- electron-attachment-induced cleavage of vapor-phase Si(SiH<sub>3</sub>)F into neutral Si(SiH<sub>3</sub>) and the atomic fluorine anion: ωB97M-V//ωB97X-D3(BJ) (remark: not checked against measurements) 0 K thermochemical threshold energy 2.70 eV
- the gas-phase dissociative ionization e⁻ + SiH2FBr → SiH2F⁺ + Br + 2 e⁻: CCSD(T)//ωB97X-D3(BJ) (remark: not checked against measurements) 0 K thermochemical threshold energy 12.16 eV
- gas-phase dissociative ionization e⁻ + Rh(hfac)(CO) → Rh(hfac)⁺ + CO + 2 e⁻, hfac: hexafluoroacetylacetonato: B2GP-PLYP-D3(BJ)//ωB97X-D3(BJ) (remark: not checked against measurements) 0 K thermochemical threshold energy 10.43 eV
- the gas-phase dissociative ionization e⁻ + Zr(NMe2)(OH)3 → Zr(OH)3⁺ + NMe2 + 2 e⁻: r2SCAN-D4//ωB97X-D3(BJ) (remark: not checked against measurements) 0 K thermochemical threshold energy 9.79 eV
- gas-phase dissociative electron attachment e⁻ + InMe3(OH2) → InMe2(OH2) + CH3⁻: r2SCAN-D4//ωB97X-D3(BJ) (remark: not checked against measurements) 0 K thermochemical threshold energy 2.64 eV
- reaction InH(NH<sub>2</sub>)(g) + e⁻ → InH⁺(g) + NH<sub>2</sub>(g) + 2e⁻: r2SCAN-D4//ωB97X-D3(BJ) (remark: not checked against measurements) 0 K thermochemical threshold energy 9.58 eV
- gas-phase dissociative electron attachment e⁻ + tBuCl → CH3CClCH3⁻ + CH3, parent molecule: tert-butyl chloride: ωB97M-V//ωB97X-D3(BJ) (remark: not checked against measurements) 0 K thermochemical threshold energy 3.16 eV
- dissociative attachment process e + CrO<sub>2</sub>Cl<sub>2</sub> → O + CrOCl<sub>2</sub>⁻ in the gas phase: PBE0-D3(BJ)//ωB97X-D3(BJ) (remark: not checked against measurements; the double hybrid and the other functionals disagree) 0 K thermochemical threshold energy 0.63 eV
- dissociative ionization channel e⁻ + CF<sub>3</sub>SO<sub>3</sub>H(g) → CF<sub>3</sub>SO<sub>2</sub>⁺(g, loosely bound fragments) + OH(g) + 2 e⁻, parent molecule: trifluoromethanesulfonic acid: ωB97M-V//ωB97X-D3(BJ) (remark: not checked against measurements) 0 K thermochemical threshold energy 13.10 eV
- Ga⁻ + F channel of DEA to gaseous GaF: B2GP-PLYP-D3(BJ)//ωB97X-D3(BJ) (remark: not checked against measurements; an atom's spin-orbit lowering may be too small) 0 K thermochemical threshold energy 5.81 eV
- the gas-phase dissociative electron attachment e⁻ + SiCpMe3 → SiMe3⁻ + Cp: B2GP-PLYP-D3(BJ)//ωB97X-D3(BJ) (remark: not checked against measurements) 0 K thermochemical threshold energy 2.48 eV
- the gas-phase dissociative ionization e⁻ + Zr(tBu)Cl3 → Zr(tBu)Cl2 + Cl⁺ + 2 e⁻: PBE0-D3(BJ)//ωB97X-D3(BJ) (remark: not checked against measurements) 0 K thermochemical threshold energy 17.98 eV